a-InGaZnO$_4$ (cooling rate 270 K/ps), O atom (bonded to 1 In, 1 Ga and 1 Zn; to 2 In, 1 Ga and 1 Zn without the defect; 2.23 Å from the defect) at an O vacancy holding one H (charge -1; as H on metal; the missing O was bonded to 1 In and 2 Ga; nearest metals Ga at 1.7 Å, Ga at 1.8 Å, In at 2.5 Å, Ga at 3.4 Å and Zn at 3.4 Å) by r²SCAN (remark: not checked against measurements; a learned potential made the glass; metals trap two of the electrons, and in HSE06 such forms are almost never as stable as charge +1; includes a lasting rearrangement of the glass; without the cell's charged background, about 0.2 eV higher per unit of positive charge; with the core hole its sign may differ) -> initial-state O 1s core-level binding energy shift relative to the O average in the defect-free film 0.24 eV, initial-state ΔBE(O 1s) vs. the same atom without the defect -0.13 eV